{"compound": "2H-tungsten disulphide", "space_group": "P6_3/mmc", "system": "Cl–H defect pair (Cl_S–H_i), 2H polytype, at the measured lattice, charge 0, Cs symmetry, local vibrational mode: the highest of 6, mainly a stretch of W-H", "method": "RPBE", "harmonic wavenumber [cm^-1]": 2267}
{"compound": "Ru(0001) (clean)", "system": "band of the antisymmetric deformation of CH3 bonded to three Ru (2 modes per cell) at the reacting site after the step OMe* → O* + CH3* (earlier: OMe is adsorbed alone), cell covering 1.0 square nanometres", "method": "r²SCAN+rVV10", "remark": "such values missed their lab check in r2SCAN+rVV10; the product may have lower forms", "harmonic band position averaged over modes with intensities as weights [cm^-1]": 1320, "harmonic freq. (deuterated, H → D) [cm^-1]": 958}
{"compound": "(101) surface of α-cristobalite SiO2 with 4.9 Q³ silanols/nm²", "system": "band of the scissor of OH2 bonded to Mg (one mode per cell) at the reacting site before the step Mg-O-H* + HfCl4 → Mg-O-HfCl3* + HCl (earlier: MgCp2 binds at O-H and loses Cp as CpH, then H2O replaces the grafted group's Cp with OH, releasing CpH), cell covering 1.6 square nanometres", "method": "rev-vdW-DF2", "remark": "such values missed their lab check in r2SCAN+rVV10; other bonds also changed, which the equation doesn't show", "harmonic wavenumber [cm^-1]": 1582}
{"compound": "wurtzite GaN", "space_group": "P63mc", "system": "Si on Ga's site next to Zn on Ga's site, charge 0, C1 symmetry, local vibrational mode: the 3rd highest of 8, mainly a stretch of N-Si", "method": "r²SCAN", "remark": "may lie within the host's longitudinal optical band", "harmonic wavenumber [cm^-1]": 769, "harmonic wavenumber for ²⁸Si → ³⁰Si isotopic substitution at the Si atom of the defect [cm^-1]": 767, "harmonic wavenumber after ¹⁴N → ¹⁵N isotope substitution at an N site 1.78 Å from the defect Si atom [cm^-1]": 755}